Computed values

Compound; Case; Functional; Remark; log₁₀(r(TiN(100))/r(Si3N4)), T = 150 °C; log₁₀(r(TiN(100))/r(Si3N4)), T = 250 °C; log₁₀(r(TiN(100))/r(Si3N4)), T = 350 °C
bare TiN(100) versus amorphous Si3N4 with 4.3 NH2 and 4.3 NH per nm²; "initial uptake of bis(ethylcyclopentadienyl)ruthenium after the inhibitor CF3COOH (100 Pa; a full layer wherever it stays), precursor at 10 Pa"; transition-state theory on r2SCAN+rVV10 (no better than guessing on published processes); "this method missed its lab check on sticking probabilities; first steps on ideal surfaces, not a film's selectivity; one patch of a glass that a learned potential made; the slab has a lower form; this approach missed its lab check on selectivity; uptake on Si3N4 may be too high; uptake on TiN(100) may be too low"; -1.8; -1.4; -1.0